DFT results

[optB88-vdW//rev-vdW-DF2] adsorbed BH₂Cl on Mo(110) (remark: the same calculation in rev-vdW-DF2 missed its lab check on binding energies): G_ads (harmonic), 10 Pa, 200 °C = -1.32 eV, G_ads (harmonic), 10 Pa, 300 °C = -1.06 eV, G_ads (harmonic), 10 Pa, 400 °C = -0.80 eV